{"compound": "Cd2CoNpO6", "space_group": "P21/c", "method": "r²SCAN+U", "Co-site μ_spin magnitude (incl. SOC) [μB]": 2.56, "Np-site μ_spin magnitude (incl. SOC) [μB]": 1.10, "total spin magnetization with SOC [μB per formula unit]": 3.94}
{"compound": "MgRhAg", "space_group": "P3m1", "method": "r²SCAN", "Rh 4d partial density of states at the Fermi level per eV per Rh atom": 0.86, "Ag 4d partial density of states at the Fermi level per eV per Ag atom": 0.077}
{"compound": "HfNb11", "space_group": "Cmmm", "method": "r²SCAN", "elastic stiffness constant C44 [GPa]": 10.9, "elastic stiffness constant C55 [GPa]": 11.3, "elastic stiffness constant C66 [GPa]": 52.5}
{"compound": "LaMn2CmO6", "space_group": "Pmc21", "method": "r²SCAN+U", "energy above hull (E_hull) [meV atom⁻¹]": 5, "D_calc [g/cm^3]": 8.08, "net magnetisation [μB per formula unit]": 1, "ΔE_f with SOC [eV/atom]": -2.937}
{"compound": "Fe2NiCuN", "space_group": "P4/mmm", "method": "HSE", "computed bandgap [eV]": 0.00}
{"compound": "Sr3In2Bi3", "space_group": "Cmcm", "method": "r²SCAN+rVV10", "ω_p [eV]": 1.69, "Fermi-surface rms average of v_F [×10⁵ m/s]": 4.05, "ρλ [×10⁻¹⁶ Ω m²]": 75.2, "lowest Drude plasma frequency [eV]": 1.00, "ħω_p (max) [eV]": 2.15, "figure of merit ρλ along the optimal transport axis [×10⁻¹⁶ Ω m²]": 46.9}
{"compound": "Ba3Zn9Al2", "space_group": "Immm", "method": "r²SCAN", "principal component of the electric field gradient at the aluminum site [×10²¹ V/m²]": -0.60, "EFG asymmetry parameter η at the Al site": 1, "Al quadrupolar coupling magnitude [MHz]": 2.12, "highest NQR transition frequency for Al [MHz]": 0.562}
{"compound": "ScMnRh6", "space_group": "P4/mmm", "method": "r²SCAN", "maximum ρλ over the transport axes [×10⁻¹⁶ Ω m²]": 12.1}
{"compound": "YAgAu6", "space_group": "C2/m", "method": "r²SCAN", "occupation n_4d per Y atom": 2.2, "normalized first moment of the occupied Y 4d projected density of states about E_F [eV]": -3.43, "occupation n_4d per Ag atom": 9.9, "normalized first moment of the occupied Ag 4d projected density of states about E_F [eV]": -4.51, "occupation n_5d per Au atom": 9.7, "normalized first moment of the occupied Au 5d projected density of states about E_F [eV]": -4.48}
{"compound": "filled beta-Mn-type Mo3Pd2N", "method": "r²SCAN", "ω_p [eV]": 1.48, "Fermi-surface rms average of v_F [×10⁵ m/s]": 2.18, "ρλ [×10⁻¹⁶ Ω m²]": 52.6}
{"compound": "LiSr2CeSe4", "space_group": "P2/m", "method": "r²SCAN+rVV10", "average atomic basin volume of lithium from Bader analysis [Å³]": 4.5, "average atomic basin volume of strontium from Bader analysis [Å³]": 19.1, "average atomic basin volume of cerium from Bader analysis [Å³]": 21.3, "average atomic basin volume of selenium from Bader analysis [Å³]": 40.0}
{"compound": "La2CuTiO6", "space_group": "P21/c", "method": "r²SCAN+U", "magnetic moment [Bohr magnetons per atom]": 0.00}